* In4Se3S (P-6m2): DFT-LDA ΔE relative to the P3m1 ordered structure (17% unlike pairs) -0.462 meV/atom
* rhombohedral Ni3Al4 (R-3m): LAK density of electronic states g(E) within roughly 0.2 eV on either side of the Fermi level 0.545 states/eV per atom
* cubic Mn3Ga (Pm-3n), uniaxial strain ∥ [111]: -0.5%: r²SCAN magnetic moment per atom 2.89 μ_B/atom; vs expt.: unstrained Mn3Ga (D0_22, I4/mmm): saturation moment per atom 0.1 μB
* orthorhombic Ni2GaAs (Pmn2_1), uniaxial strain ∥ [010]: +1%: DFT-LDA computed band gap 0.00 eV
* monoclinic W3Cu (P2/m): GGA-PBE average volume per atom 15.3 Å^3/atom
* tetragonal lead metastannate (PbSnO3) (P4mm): DFT-LDA directional harmonic mean hole mass ⟨1/m_h*⟩⁻¹ 0.856 m0
* orthorhombic NaInSnO4 (Pmc2_1): HSEsol computed minimum direct band gap 3.251 eV
* monoclinic Bi4Te3SSe2 (Pm), uniaxial strain ∥ [001]: -2%: revPBE computed minimum direct band gap 0.577 eV